[DFT (r2SCAN)] MgMoF5 in #15 (remark: not the ground state): calculated max. energy gap near EF = 2.026 eV, calculated E_LUMO − E_HOMO = 2.026 eV
[r2SCAN+rVV10] Ti2Ge in #189: calculated band gap Eg = 0.00 eV
[DFT (r2SCAN)] Ta5W4Ru in P4/mmm, (110) surface, 6.8 Å film: mean nearest-neighbour distance = 2.712 Å, film thickness (nucleus to nucleus) = 4.550 Å, smallest interatomic separation = 2.589 Å
[DFT (r2SCAN)] Ca2Ir2Ga in Immm, (100) surface, 8.0 Å film: mean nearest-neighbour distance = 2.619 Å, film thickness (nucleus to nucleus) = 6.302 Å, smallest interatomic separation = 2.412 Å
[r2SCAN+rVV10] Pt2S2SeTe in P2/m, neutral S-on-Te antisite, 24-atom cell: density of states within about 0.4 eV of the Fermi energy = 0.122 states/eV per atom
[DFT (r2SCAN)] La4RuCuAu2 in #25: enthalpy of formation = -0.56 eV/atom
[r2SCAN+rVV10] Sc6IrO12 in R-3, neutral H interstitial, 38-atom cell, from the pure elements: formation energy = -0.68 eV
[hybrid DFT (HSE06)] InGa6P2As5 in #44, neutral As monovacancy (site 1 of 5), 28-atom cell, from the pure elements (remark: doubtful: it includes the strain energy of another functional's geometry): formation energy = 2.94 eV
[hybrid DFT (HSE06)] Y3Sc4N7 in Imm2, Si substituting for N (site 3 of 7), 1 in 14 (remark: doubtful: it includes the strain energy of another functional's geometry): substitutional energy = 6.31 eV
[WC] Ca2ZnGa6 in C2/m, (110) surface, 5.0 Å film (remark: doubtful): density of states within about 0.2 eV of the Fermi energy = 0.373 states/eV per atom
[r2SCAN+rVV10] MnPSe4 in #12, two-dimensional structure, 1 layer: density of states within about 0.2 eV of the Fermi energy = 0.289 states/eV per atom, DOS spin polarization near EF = -3.27 %, largest local spin magnetic moment μ_spin = 3.083 Bohr magnetons
[DFT-PBEsol] Cu2PS4 in #121, Se-on-P substitution, 1 in 8: substitutional energy = 2.34 eV